Computed values

formula; symmetry; method; shear modulus [GPa]; Young's modulus [GPa]
orthorhombic Ir2NbTi3; Cmmm; r²SCAN; 96; 251